Simulation summary

Li2MgGeO4 (space group No. 31) was studied in r2SCAN, where its mean onsite force constant of the lithium atoms equals 83 N/m, its mean onsite force constant of the magnesium atoms equals 211 N/m, its mean onsite force constant of the germanium atoms equals 602 N/m and its mean onsite force constant of the oxygen atoms equals 248 N/m.